Computed values

When a free-standing 2D crystal of Hf2ZrS2Se4 (Cm) (1 layer) is calculated with PBE+D3(BJ), the enthalpy of formation is -1.35 eV per atom.
We ran PBE on substitutional carbon on the nitrogen site in willemite-II silicon nitride (1 in 16) and found that its total magnetization of the cell is 1 μB and its maximum spin magnetic moment on a single atom is 0.222 μB.
When substitutional aluminum on the zinc site in Zr2PtZn (P4mm) (12.5% Al) is calculated with PBEsol, the a-axis lattice constant is 3.339 Å, the lattice parameter c is 6.523 Å, the mean dopant–neighbour distance over the 9 closest atoms is 2.809 Å and the ΔV/V (per-atom volumes) is 0.370 %.
We ran r²SCAN+D3(BJ) on BiSbS3 (Cm) and found that its enthalpy of formation is -0.37 eV per atom.
When a (11-20)-oriented surface of BaAu2 (P6/mmm) (7.2 Å film) is calculated with LDA, the calculated band gap is 0.00 eV.
We ran revPBE on Fe6As2P (P-6) (remark: doubtful: it includes the strain energy of another functional's geometry) and found that its ΔH_mix relative to Fe2P (P-62m) and Fe2As (P-62m) is 4.048 meV atom⁻¹.
When Ga5AlSb3P3 (Cm) is calculated with PET-MAD-S 1.6 (machine-learned potential), the average volume per atom is 24.3 Å³ per atom.
We ran HSEsol on CrPtTe2 (P-3m1) and found that its calculated band gap is 0.00 eV.
When Ga2Al4AsPSb4 (P3m1) is calculated with PBE, the ρ is 4.253 g/cm³, the mean nearest-neighbour distance is 2.561 Å, the a-axis lattice constant is 4.259 Å, the lattice parameter c is 20.89 Å, the average distance from P to its 4 nearest neighbors is 2.505 Å and the average distance from As to its 4 nearest neighbors is 2.549 Å.
We ran PBE+D3(BJ) on a neutral indium vacancy defect (site 1 of 2) in In2Ga3Al3N8 (Pm) (32-atom cell) (remark: doubtful: the moment doesn't fit the electron count, so bands are partly filled on this k-mesh) and found that its total magnetization of the cell is 2.749 μB and its maximum spin magnetic moment on a single atom is 0.663 μB.
We ran PBEsol on ordered MnS0.5Se0.5 (P3m1) (remark: not the ground state) and found that its net spin moment is 2.46 μB/atom.
When N substituting for O (next to 2 Hf) in GeHf2O6 (C222) (4.17% N) is calculated with HSE06@PBE, the calculated widest band gap in the vicinity of the Fermi level is 2.278 eV, the calculated occupied-unoccupied gap is 2.275 eV, the total magnetization of the cell is 1 μB and the maximum spin magnetic moment on a single atom is 0.272 μB.
When a neutral beryllium vacancy defect (site 1 of 3) in Be12Pt (I4/mmm) (52-atom cell, Pt-rich) is calculated with PW91 (remark: doubtful: it includes the strain energy of another functional's geometry), the ΔEf is 0.00 eV.
We ran r2SCAN on ordered Ga0.6Al0.4As (Cm) and found that its a-axis lattice constant is 6.947 Å, its lattice constant b is 4.012 Å and its lattice parameter c is 16.52 Å.
When PtCoO2 delafossite is calculated with PBEsol (remark: doubtful), the density of states N(E) averaged over approximately EF ± 0.2 eV is 0.196 states/eV per atom.
When a neutral selenium vacancy defect (site 2 of 3) in ordered WS0.5Se1.5 (P3m1) (24-atom cell, from the pure elements) is calculated with SevenNet-0+D3(BJ) (machine-learned potential), the ΔEf is 3.03 eV.
We ran HSE06@PBE on a (010)-oriented surface of tantalum pentoxide (Ta2O5) (Cmmm) (6.5 Å film) and found that its calculated band gap is 3.79 eV. Experiment gives bulk Ta2O5 (phase not stated) a band gap of 4.2 eV (300 K).
We ran rSCAN on a free-standing 2D crystal of Ga6Te2Se3S (remark: doubtful: it includes the strain energy of another functional's geometry) and found that its ΔE_mix vs. isostructural 2D Ga3TeSe2 and 2D Ga3TeS2 is 0.880 meV atom⁻¹.
When a (11-20)-oriented surface of MgCd2O3 (P3m1) (7.0 Å film) is calculated with r2SCAN, the γ_surf is 0.96 J m⁻².
When Hf2CoCu (P4/mmm) is calculated with PBE, the density of states N(E) averaged over approximately EF ± 0.4 eV is 0.872 states/eV per atom.
When substitutional tin on the titanium site (next to 3 C and 3 N) in Ti3CN2 (P-3m1) (1 in 12) is calculated with PBEsol, the substitution energy E_sub is 6.52 eV.
We ran PBE+D3 on substitutional zinc on the gallium site in GaAlAsSb (Pmm2) (1 in 8) (remark: doubtful: it includes the strain energy of another functional's geometry) and found that its substitution energy E_sub is 0.69 eV.
When a (001)-oriented surface of Ba2MnO3 (C2/c) (12.7 Å film) is calculated with PBE (remark: not the ground state), the γ_surf is 0.59 J m⁻².
When substitutional chlorine on the tellurium site in ordered Mg0.75Zn0.25Te (P-43m) (1 in 16) is calculated with SCAN (remark: doubtful: it includes the strain energy of another functional's geometry), the substitution energy E_sub is 0.25 eV.
When Zn4ZrSnSiGeN8 (P1) is calculated with HSE06 (remark: doubtful: it includes the strain energy of another functional's geometry), the ΔH_mix relative to Zn4Sn2SiGeN8 (P1) and Zn4Zr2SiGeN8 (P1) is 0.475 meV atom⁻¹.
When thortveitite (scandium disilicate) (C2/m) is calculated with SevenNet-l3i5 (machine-learned potential), the enthalpy of formation is -3.16 eV per atom.
We ran PBEsol on Sn substituting for Si (site 4 of 6) in IrNiSi2 (Pmm2) (16.7% Sn) and found that its density of states N(E) averaged over approximately EF ± 0.4 eV is 0.351 states/eV per atom.
We ran PBEsol on substitutional ruthenium on the iron site in filled skutterudite LaFe4Sb12 (12.5% Ru) and found that its a-axis lattice constant is 9.084 Å, its mean dopant–neighbour distance over the 6 closest atoms is 2.591 Å and its ΔV/V (per-atom volumes) is 1.001 %.
When a (110)-oriented surface of InTl2GaSe4 (P2/m) (13.6 Å film) is calculated with PBEsol, the mean nearest-neighbour distance is 2.599 Å, the film thickness t from the outermost nuclear positions is 13.70 Å and the smallest interatomic separation is 2.366 Å.
When ordered SrSe0.5S0.5 (P4/mmm) is calculated with HSE03 (remark: doubtful: it includes the strain energy of another functional's geometry), the ΔH_mix relative to SrSe (Fm-3m) and SrS (Fm-3m) is 14.49 meV atom⁻¹.
We ran PET-OMat-S (machine-learned potential) on K3ZnHg2Sb3 (R32) and found that its enthalpy of formation is -0.35 eV per atom.
We ran PBEsol on a (100)-oriented surface of ordered CsCl0.2Br0.8 (I4/m) (22.6 Å film) and found that its E_vac − E_CBM is 1.38 eV.